Calculated properties

When Ag5PtCl12 [P-1] is calculated with r²SCAN+rVV10, the VB effective density of states at room temperature is 1.4e+20 cm⁻³, the VB1–VB2 splitting in the spin channel of the VBM is 0.02 eV and the energy spacing ΔE between the α- and β-spin valence-band tops is 0.12 eV.